Calculated properties

compound & space group & case & method & remark & highest zone-center phonon [cm⁻¹] & experiment \\
\hline
Br6 Cd1 Sn1 & #148 & - & HSE & without LO-TO splitting & 195 & - \\
cubic TiS2 & Fd-3m & - & GFN1-xTB (tight binding) & without LO-TO splitting & 334 & - \\
Hf1 S3 & #11 & +3% uniaxial strain parallel to [100] & r2SCAN+D3(BJ) & without LO-TO splitting & 536 & unstrained Hf1 S3 (P21/m): highest zone-centre phonon 525 cm⁻¹ (Bu diatomic S-S stretch, infrared transmission) \\
SrPt3P & P4mm & - & GGA-PBEsol & without LO-TO splitting & 413 & - \\